Pt3InSn5 (Imm2), temperature: 1200 by PET-MAD, by classical dynamics at 300 K => linear thermal expansion coefficient at room temperature from molecular dynamics with a universal interatomic potential 13.0 ppm/K
BaThCuZnSi2 (P3m1), temperature: 1200 by PET-OMat, by classical dynamics at 300 K => linear thermal expansion coefficient at room temperature from molecular dynamics with a universal interatomic potential 12.9 ppm/K
Ga33O47 (Pm), temperature: 800 by PET-MAD, by classical dynamics at 300 K => linear thermal expansion coefficient at room temperature from molecular dynamics with a universal interatomic potential 8.2 ppm/K
Lu27In7ZrN35 (R3), temperature: 1600 by PET-MAD, by classical dynamics at 300 K => linear thermal expansion coefficient at room temperature from molecular dynamics with a universal interatomic potential 9.7 ppm/K
VOsIrZn (F-43m), temperature: 1600 by PET-MAD, by classical dynamics at 300 K => linear thermal expansion coefficient at room temperature from molecular dynamics with a universal interatomic potential 8.7 ppm/K
Tl3Sc5O12 (R3), temperature: 1600 by PET-MAD, by classical dynamics at 300 K => linear thermal expansion coefficient at room temperature from molecular dynamics with a universal interatomic potential 10.3 ppm/K
magnesium fluoride (P2/m), temperature: 800 by PET-MAD, by classical dynamics at 300 K => linear thermal expansion coefficient at room temperature from molecular dynamics with a universal interatomic potential 7.5 ppm/K
SrCaLaCu2ZnSi3 (Ama2), temperature: 1200 by PET-MAD, by classical dynamics at 300 K => linear thermal expansion coefficient at room temperature from molecular dynamics with a universal interatomic potential 13.0 ppm/K
CaMg15O16 (Cmmm), temperature: 1600 by PET-MAD, by classical dynamics at 300 K => linear thermal expansion coefficient at room temperature from molecular dynamics with a universal interatomic potential 15.8 ppm/K